Calculated properties

Formula	Symmetry	System	experiment	Functional	Result
NbAuIn	P6_3/mmc, No. 194	-	-	RPA@r²SCAN	E_form -0.06 eV per atom
ZrNbNi2Ge2	Pmn2_1, No. 31	-	-	vdW-DF3-opt1	electronic DOS in a window of about ±0.4 eV centered on the Fermi energy 0.567 states/eV per atom
CCl3F3Si	C2/m, No. 12	-	-	HSE06+D3	calculated E_g^dir 7.924 eV
4H-zinc sulfide	P6_3mc, No. 186	+1% biaxial strain in (11-20), no Poisson relaxation	unstrained ZnS (4H, P63mc): band gap 3.85 eV	DD-PBE0	calculated E_g^dir 3.181 eV; median energy of optical transitions 7.364 eV
WPt7	I4/mmm	-	-	EAM (force field)	lowest optical phonon frequency at Γ (imaginary shown as negative) 66.22 1/cm
SrMnTeO6	P312, No. 149	-	-	PBEsol+SOC	maximum site-projected spin moment 2.655 Bohr magnetons; maximum on-site orbital magnetic moment (absolute value) 0.023 Bohr magnetons
KLiVF6	P312	-	-	GGA-PBEsol	maximum site-projected spin moment 0.957 Bohr magnetons
Sb3Al2P3As2	R3m	-	-	HSE	calculated band gap 0.00 eV
CGa4Cl6O	R3m, No. 160	-	-	LDA	effective mass of electrons 1.16 m0
orthorhombic MnAl6	-	-	-	LDA	electronic DOS in a window of about ±0.4 eV centered on the Fermi energy 0.334 states/eV per atom
Pd7Pb	Fm-3m, No. 225	at 2 gigapascals	-	r²SCAN	a-axis length 7.944 Å; density 12.62 g/cm³; mean nearest-neighbor separation 2.809 Å; minimum first-shell coordination distance d_min of Pb 2.809 Å; longest Pb–X distance (X = first-shell neighbor) 2.809 Å; volume change -1.174 %
Sc4ZnAuAg6	I4mm, No. 107	-	-	vdW-DF3-opt1	electronic DOS in a window of about ±0.4 eV centered on the Fermi energy 0.354 states/eV per atom